| crystal | symmetry | system | method | remark | result |
|---|---|---|---|---|---|
| ordered Hg$_{0.5}$Zn$_{0.5}$Se | R3m | (11$\bar{2}$0) surface, t$_{film}$ = 10.4 Å | DFT (PBEsol) | - | calculated E$_{g}$ 0.9 eV |
| beta-Sn3N4 | P63/m | (0001) surface, 8.6 Å film | r²SCAN+rVV10 | - | electron affinity 5.7 eV |
| PdAu | P4/nmm | (100) surface, t$_{film}$ = 4.3 Å | DFT-LDA | doubtful: it includes the strain energy of another functional's geometry | γ$_{surf}$ 2.0 J m⁻² |
| CoAg | P$\bar{6}$m2 | (11$\bar{2}$0) surface, t$_{film}$ = 8.1 Å | MACE-MPA-0 (machine-learned potential) | - | γ$_{surf}$ 0.7 J m⁻² |
| NbWMo | Fmm2 | (010) surface, t$_{film}$ = 9.0 Å | DFT (PBEsol) | - | γ$_{surf}$ 3.0 J m⁻² |
| MnP-type ZrTe | - | (001) surface, t$_{film}$ = 3.5 Å | DFT (PBE) | - | near-Fermi-level density of states (DOS, window half-width ≈ 0.2 eV) 1.559 states/eV per atom |
| ordered GeS$_{0.75}$Se$_{1.25}$ | C2 | (100) surface, t$_{film}$ = 5.1 Å | DFT-LDA | - | ionization potential 5.5 eV |
| PdNiGeSi | Pmm2 | (110) surface, t$_{film}$ = 7.0 Å | PET-OMat-S (machine-learned potential) | - | γ$_{surf}$ 0.7 J m⁻² |